gold silver indium antimonide (Au<sub>6</sub>AgIn<sub>2</sub>Sb) (Cm, No. 8), Pb at the In position (PbIn) (10-fold site), 1 in every 6 substituted | r²SCAN | lattice parameter a 14.09 Å | cell parameter along the b axis 4.618 Å | lattice constant c 7.925 Å | mean dopant–neighbour distance over the 10 closest atoms 3.124 Å | change in average atomic volume 1.027 %
GeSi5C2 (P3m1), S substituting for C (next to 4 Si), 1 in 8 | LAK (remark: doubtful: it includes the strain energy of another functional's geometry) | substitution energy -1.07 eV
Ba-Ca-Ag compound Ba<sub>2</sub>Ca<sub>3</sub>Ag<sub>2</sub> (C2/m, No. 12) | rev-vdW-DF2 (remark: doubtful: it relaxed to a cell whose proportions differ from the given one's by over 8%) | formation energy from the elements -0.20 eV/atom
francium thallium chloride (FrTlCl<sub>3</sub>), (110) film, with a thickness of about 8 Å | HSEsol | calculated band gap E<sub>g</sub> 2.74 eV
Pd-Ag compound Pd<sub>3</sub>Ag<sub>4</sub> (Immm, No. 71) | PBEsol | incompressibility 152 GPa
Ta2MoN3 (P-62m), (10-11) surface, 9.7 Å film | PBEsol | work function 4.08 eV
W-Al compound WAl<sub>5</sub> (C2/c, No. 15), Ta at the W position (TaW), 1 in every 6 substituted | r2SCAN+SOC (remark: doubtful: it includes the strain energy of another functional's geometry) | substitution energy -0.47 eV
barium nickel palladium phosphide (Ba<sub>2</sub>Ni<sub>3</sub>PdP<sub>8</sub>) (P-4m2, No. 115) | PBEsol | cell volume per atom 17.7 Å³ per atom
HfTiSe4 (C2/m), sheet, 1 layer | r2SCAN+rVV10 | calculated lowest direct bandgap 0.191 eV
In-Au-Cu-Bi compound InAuCuBi (P3m1, No. 156), neutral Cu vacancy (VCu), supercell size: 36 atoms | HSE06 | density of electronic states g(E) within roughly 0.4 eV on either side of the Fermi level 0.329 states/eV per atom
Mn5Si3-type Zr5Si3 (P63/mcm), In substituting for Si, 1 in 12 | PBEsol | density of electronic states g(E) within roughly 0.4 eV on either side of the Fermi level 0.533 states/eV per atom
rubidium potassium magnesium hydride (RbKMgH<sub>4</sub>) (I4mm, No. 107), (100) face, 8.1 Å thick layer | HSE06 | calculated band gap E<sub>g</sub> 3.32 eV
barium strontium chromium oxide (BaSrCrO<sub>4</sub>) (P2<sub>1</sub>/m, No. 11), (010) face, 11.5 Å thick layer | HSE06 | CBM depth below vacuum 1.71 eV
Nb<sub>2</sub>PtS<sub>4</sub>Se<sub>2</sub> (C2/m, No. 12), neutral antisite Pt on the S sublattice (PtS) (next to 3 Nb), supercell size: 27 atoms | HSE06 | density of electronic states g(E) within roughly 0.4 eV on either side of the Fermi level 0.100 states/eV per atom
Ti2VSn (P4/mmm), (110) surface, 9.3 Å film | LDA | calculated band gap E<sub>g</sub> 0.00 eV
Al<sub>3</sub>In<sub>3</sub>NP<sub>5</sub> (P3m1, No. 156), Ga at the Al position (GaAl) (site 1 of 3), 1 in every 9 substituted | PBE0 | calculated largest spacing between adjacent energy levels near the Fermi level 0.955 eV | calculated gap between the highest occupied and lowest unoccupied levels 0.955 eV
tantalum niobium molybdenum phosphide (Ta<sub>3</sub>Nb<sub>2</sub>Mo<sub>2</sub>P<sub>7</sub>) (P3m1, No. 156), Hf at the Nb position (HfNb) (site 2 of 2), 1 in every 6 substituted | r²SCAN | substitution energy -0.21 eV
Fe-Pt-Ni compound Fe<sub>2</sub>Pt<sub>2</sub>Ni<sub>5</sub>, (100) film, roughly 12 angstroms thick, using the ordered phase's crystallographic axes, outermost nickel atoms replaced by manganese | LDA | density of electronic states g(E) within roughly 0.2 eV on either side of the Fermi level 1.203 states/eV per atom | spin polarization near the Fermi level -40.52 % | max. atomic spin moment m<sub>s</sub> 3.179 μB
ScNbRuRh (F-43m), (110) surface, 13.4 Å film | LDA (remark: doubtful: it includes the strain energy of another functional's geometry) | surface energy γ 2.19 J/m²
ilmenite NiTiO3 (R-3), (11-20) surface, 7.5 Å film | PET-OMat-S (machine-learned potential) (remark: not the ground state) | surface energy γ 1.33 J/m²
hafnium platinum sulfide (HfPt<sub>2</sub>S<sub>6</sub>) (R-3, No. 148), sheet, thickness of 3 layers | vdW-DF3-opt1 | cleavage energy E<sub>cl</sub> 0.31 J/m²
Pt-Au-Ag-Zn compound PtAuAgZn (P4mm, No. 99), (110) face, 4.1 Å thick layer | r2SCAN+SOC (remark: doubtful: it includes the strain energy of another functional's geometry) | surface energy γ 1.35 J/m²
magnesium lanthanum germanide (Mg<sub>3</sub>La<sub>4</sub>Ge) (P4/mmm, No. 123), (110) face, 11.1 Å thick layer | HSE12s | calculated band gap E<sub>g</sub> 0.00 eV
AlB2P3 (P3m1), neutral Al vacancy (site 2 of 2), 36-atom cell, from the pure elements | PBEsol | defect formation energy 0.76 eV